Calculations on GeZr in #216 with SOGGA yield an energy of formation of 0.35 eV per atom.

Calculations on Al₅BP₆ in #12 with SevenNet-0 (machine-learned potential) yield an energy of formation of -0.21 eV per atom.

With HSE06+D3(BJ), we obtain for MoS₄Te₂W₂ in #156 (remark: doubtful: it includes the strain energy of another functional's geometry) an energy of formation of -0.67 eV per atom.

Calculations on C₂LuPt in #129 with mBEEF (remark: doubtful: it includes the strain energy of another functional's geometry) yield an energy of formation of -0.12 eV per atom.

With DFT-LDA, we obtain for Nb₄Pd₃ in #191 an energy of formation of -0.22 eV per atom.

Calculations on Cd2HgSe3 in I4/mmm with SevenNet-l3i5 (machine-learned potential) yield an energy of formation of -0.33 eV per atom.

With TM, we obtain for Ba₄SSe₃ in #65 an energy of formation of -2.17 eV per atom.

Calculations on BaCa₂Pb in #63 with WC (remark: doubtful: it includes the strain energy of another functional's geometry) yield an energy of formation of -0.42 eV per atom.

Calculations on CHf₄O in #65 with SevenNet-0 (machine-learned potential) yield an energy of formation of -1.18 eV per atom.

With DFT (PBEsol), we obtain for AgCo₄Cu₃ in #8 an energy of formation of 0.16 eV per atom.

With WC, we obtain for Al₃CNP₂Si in #8 (remark: doubtful: it includes the strain energy of another functional's geometry) an energy of formation of -0.40 eV per atom.

With DFT (PBEsol), we obtain for Cd₂SnTe₅Zn₂ in #8 (ordering with Cm symmetry, 53% of pairs unlike) an energy of formation of -0.27 eV per atom.

Calculations on La₄SbSnTe₂ in #10 with DFT-LDA (remark: doubtful: it includes the strain energy of another functional's geometry) yield an energy of formation of -1.35 eV per atom.

With r2SCAN meta-GGA, we obtain for Pt2Sn3 in P63/mmc an energy of formation of -0.51 eV per atom.

Calculations on GeSb₃Zr₂ in #115 with DFT (PBEsol) yield an energy of formation of -0.66 eV per atom.

With rVV10, we obtain for C₁₈H₁₀Cl₂N₂O₄ in #14 an energy of formation of -0.26 eV per atom.